SevenNet-0 (machine-learned potential) gives AuAlO2 (space group Pna2_1, no. 33) a bulk modulus of 46 GPa.

PBEsol gives WVN (space group P3m1, no. 156) a bulk modulus of 301 GPa.

PBEsol predicts that RbK2LaCl6 (space group R3, no. 146) has a bulk modulus of 15 GPa.

rVV10 gives ZrWS3Se (space group P3m1, no. 156) a bulk modulus of 43 GPa.

PET-MAD-S 1.6 (machine-learned potential) gives Tl3In5S4 (space group P3m1, no. 156) a bulk modulus of 28 GPa.

PBEsol predicts that Lu3ScB8 (space group P6/mmm, no. 191) has a bulk modulus of 190 GPa.

PBEsol gives Mg3Y3Zn2Al (space group P-62m, no. 189) a bulk modulus of 59 GPa.

MACE-MPA-0 (machine-learned potential) predicts that Ag2TiCrS4 (space group P2/m, no. 10) has a bulk modulus of 48 GPa.